- HfVSe3Te (Pm): PBEsol+DMFT highest long-lived on-site d-electron moment in the paramagnetic (PM) phase 1.488 Bohr magnetons, instantaneous d-shell moment (maximum over sites) 2.204 Bohr magnetons, mass enhancement factor 2.301
- SnPtO4 (I41md), N substituting for O (next to 1 Pt and 2 Sn), 1 in 16: HSE calculated maximum bandgap in the neighbourhood of the Fermi energy 2.483 eV, calculated E_LUMO − E_HOMO 2.483 eV, total magnetic moment per cell 1 Bohr magnetons, maximum local spin moment 0.691 Bohr magnetons
- Ca2MgRuO6 (C2/m), Li substituting for Mg, 1 in 4: r²SCAN lattice parameter a 9.349 Å, b 5.428 Å, lattice constant c 5.475 Å, average distance from the dopant site to its 6 nearest neighbors 2.058 Å, relative variation of the volume per atom -0.439 %
- beta-GaTe, Cd substituting for Te (CdTe), on 1 of 16 sublattice sites: r2SCAN+rVV10 calculated E_LUMO − E_HOMO 0.000 eV
- Ag2 Br4 Zn1 (P-42m, tetragonal): r²SCAN calculated E_gap 2.42 eV
- Cd3 Mg1 S1 Se3 (Cm, monoclinic), Li substituting for Mg (LiMg), on 1 of 4 sublattice sites: r²SCAN lattice parameter a 15.76 Å, b 4.239 Å, lattice constant c 7.333 Å, average distance from the dopant site to its 4 nearest neighbors 2.528 Å, relative variation of the volume per atom -0.745 %
- S4 Se2 Sn2 Zr1 (C2/m, monoclinic), two-dimensional crystal, 1 ML: r2SCAN+rVV10 electron effective mass m* 0.64 m_e
- (001)-oriented Bi1 La3 N1 P1 surface (P21/m, monoclinic), 9.3 Å thick: GGA-PBEsol specific surface energy 0.66 J m⁻²
- Pt1 Se6 Sn2 (C2/m, monoclinic), P substituting for Se (PSe) (next to 1 Pt and 2 Sn), on 1 of 18 sublattice sites: r2SCAN+rVV10 calculated maximum bandgap in the neighbourhood of the Fermi energy 0.313 eV, calculated E_LUMO − E_HOMO 0.000 eV
- MgCdHgTe3 (Cm), (010) surface, 9.2 Å film: r2SCAN+rVV10 calculated smallest valence-to-conduction band gap at the same k-point 1.807 eV
- SnGe2As4 (P-42m), Ga substituting for Sn, 1 in 4: r²SCAN lattice parameter a 5.494 Å, lattice constant c 5.684 Å, average distance from the dopant site to its 4 nearest neighbors 2.477 Å, relative variation of the volume per atom -1.945 %
- Ag12 Sb1 Sn3 (Fmm2, orthorhombic): PET-OMat-S (machine-learned potential) polycrystalline shear modulus in the Voigt-Reuss-Hill approximation 17.37 GPa, VRH-averaged elastic modulus E 48.32 GPa, highest Γ-point phonon frequency of the simulation cell 136.6 cm^-1, mixing enthalpy with respect to Pmmn Ag3Sn and Pmmn Ag3Sb -2.173 meV atom⁻¹, Poisson's ratio (Hill) 0.391, v_L (polycrystal) 3.208 km/s
- Al4 Si1 Sr2 Zn3 (P-4m2, tetragonal), neutral interstitial Zn (Zn_{i}), 30-atom host supercell, chemical potentials taken from the elemental phases: HSE (remark: doubtful: it includes the strain energy of another functional's geometry) E_f 2.43 eV
- (001)-oriented Ge1 Nb4 Se8 surface (F-43m, cubic), 5.2 Å thick: HSE12 ionization potential (IP) 5.29 eV
- C1 Sb2 Ti6 (Fm-3m, cubic): r²SCAN mean density of states in a window of roughly ±0.2 eV centred on E_F 0.936 states/eV per atom, polycrystalline shear modulus in the Voigt-Reuss-Hill approximation 27.42 GPa, VRH-averaged elastic modulus E 77.25 GPa, C11 145.3 GPa, C12 138.6 GPa, C44 76.18 GPa
- (0001)-oriented Ag3 Sn1 surface (P63/mmc, hexagonal), 9.5 Å thick: GGA-PBEsol specific surface energy 0.76 J m⁻²